DFT results

Within rev-vdW-DF2, CHCHC on the (0001) surface of ruthenium precovered with 11.8 oxygen atoms per nm² (surface cell area 1.02 nm²) (remark: the layer rearranges into a higher form than its reference, and a lower one may exist) is found to have a nearest-neighbour C_ads–Ru_surf distance of 1.98 Å, a d(C–C) in the adsorbate of 1.42 Å and a d(C–H) in the adsorbate of 1.10 Å.